Calculated properties

[detailed balance with unit sticking on RPBE//rev-vdW-DF2] NO adsorbed on Al-terminated NiAl(100) (remark: the same calculation in rev-vdW-DF2 missed its lab check on binding energies): log10 of the desorption rate constant in s⁻¹ at 200 °C = -16.4, log10 of the desorption rate constant in s⁻¹ at 300 °C = -10.5, log10 of the desorption rate constant in s⁻¹ at 400 °C = -6.5